Cu adatom on Ir(110) by PBEsol → distance to the nearest Ir atom (at the easiest hop's saddle) 2.40 Å, height above the clean surface's outermost atom (at the easiest hop's saddle) 1.32 Å, Bader charge (at the easiest hop's saddle) 0.24 e, magnitude of its Hirshfeld spin moment (at the easiest hop's saddle) 0.00 μB